LiMgHf2Ge2 (111) (space group P-4m2, no. 115) by PBE → work function 4.1 eV
LaTh2 (space group P6/mmm), (0001) surface by PBE → work function 3.0 eV
Yb4Sb2O (001) (space group I4/mmm, no. 139) by r2SCAN+rVV10 → work function 2.5 eV
Sr2Pd6Sb (100) (space group C2/m, no. 12) by r2SCAN → work function 3.5 eV
CsAu4Sn3 (102) (space group P4/mmm, no. 123) by PBE → work function 3.7 eV
BaCuSi (110) (space group P213, no. 198) by r2SCAN → work function 2.0 eV
rock-salt TaC (100) by r2SCAN+rVV10 → work function 3.7 eV; vs expt.: TaC (Fm-3m): work function = 3.8 eV
CsZr2Te3 (11-20) (space group P-6m2, no. 187) by r2SCAN → work function 2.8 eV
BaRh3B2 (space group P6/mmm), (10-10) surface by PBE → work function 2.4 eV
Ba2PdBi (space group Fm-3m), (210) surface by r2SCAN+rVV10 → work function 2.3 eV
RhHg2 (100) (space group P4/mmm, no. 123) by PBE → work function 4.3 eV
RbTh4As5 (space group R-3m), (0001) surface by PBE → work function 1.1 eV